Compound, Method, Remark, Result
NiAl (110) [Pm-3m] with a LaOCl (001) [P4/nmm] overlayer, r2SCAN+rVV10, this method missed its lab check, out-of-plane static dielectric constant of the film 10.5
Pt₃Pb/diamond (111) interface, r2SCAN with HSE06 band edges, this method failed its lab check, barrier height Φ_Bn 4.04 eV; barrier height Φ_Bp 1.25 eV
ZrO₂ (11-1) [P2₁/c] with an Ag₂GeS₃ (100) [Cmc2₁] overlayer, r2SCAN+rVV10 with HSE06 band edges, -, band offset VBM(Ag₂GeS₃) − VBM(ZrO₂) 1.96 eV; band offset CBM(Ag₂GeS₃) − CBM(ZrO₂) -1.62 eV
Zn0.625Mg0.375S0.5625Te0.4375/MgS on Hg0.5Mg0.5S(001), HSE06 + spin-orbit coupling, -, band offset CBM(MgS) − CBM(Zn₀.₆₂₅Mg₀.₃₇₅S₀.₅₆₂₅Te₀.₄₃₇₅) 0.315 eV; band offset VBM(Zn₀.₆₂₅Mg₀.₃₇₅S₀.₅₆₂₅Te₀.₄₃₇₅) − VBM(MgS) 1.749 eV; calculated band gap of Zn₀.₆₂₅Mg₀.₃₇₅S₀.₅₆₂₅Te₀.₄₃₇₅ 2.315 eV; calculated band gap of MgS 4.379 eV
GaN–a-Ba₂Ta₂O₇ interface, dielectric-dependent PBE0, a learned potential made the glass, calculated insulator band gap 6.218 eV
Ti₅Al₂C₃ (0001) [R-3m] with a Ta₂N (0001) [P-31m] overlayer, r2SCAN+rVV10, -, W_sep 6.05 J/m²; minimum distance across the interface d_min 2.15 angstrom; Φ(Ta₂N) − Φ(Ti₅Al₂C₃) 0.04 eV
Sb(0001) on HfO2(001) (baddeleyite structure), r2SCAN+rVV10, -, interfacial distance 2.30 angstrom
InAs/Al0.3125Ga0.6875P0.0625Sb0.9375 on GaSb(001), HSE06 + spin-orbit coupling, -, band offset CBM(Al₀.₃₁₂₅Ga₀.₆₈₇₅P₀.₀₆₂₅Sb₀.₉₃₇₅) − CBM(InAs) 1.128 eV; band offset VBM(InAs) − VBM(Al₀.₃₁₂₅Ga₀.₆₈₇₅P₀.₀₆₂₅Sb₀.₉₃₇₅) -0.422 eV; calculated band gap of InAs 0.263 eV; calculated band gap of Al₀.₃₁₂₅Ga₀.₆₈₇₅P₀.₀₆₂₅Sb₀.₉₃₇₅ 0.968 eV